According to ωB97X-D3(BJ), the transition state of the gas-phase protolysis WO(CH3O)Cl3 + CH3OH → WO(CH3O)2Cl2 + HCl (singlet path) has a length of the developing hydrogen–chlorine bond of 1.47 Å and a H–Cl Mayer bond order (forming bond) of 0.62. At the ωB97X-D3(BJ) level, the gas-phase TS for protolytic formation of Rh(PH₂)Cl₂ from RhCl₃ and PH₃ with release of HCl (on the S = 0 spin surface) shows a length of the developing hydrogen–chlorine bond of 1.51 Å and a H–Cl Mayer bond order (forming bond) of 0.52. According to ωB97X-D3(BJ), the product complex of the gas-phase protolysis ScCp2Cl + HBr → ScCp2Br + HCl (spin multiplicity 1) has a r_H–Cl (bond formed during the reaction) of 1.34 Å and a Mayer bond order for the hydrogen–chlorine bond established in the course of the reaction of 0.78. According to ωB97X-D3(BJ), the prereaction complex for gas-phase formation of WO(OH)₃Cl and HCl from WO(OH)₂Cl₂ and H₂O by protonolysis (spin multiplicity 1) has a r_H–Cl (bond formed during the reaction) of 2.76 Å and a Mayer bond order for the hydrogen–chlorine bond established in the course of the reaction of 0.00.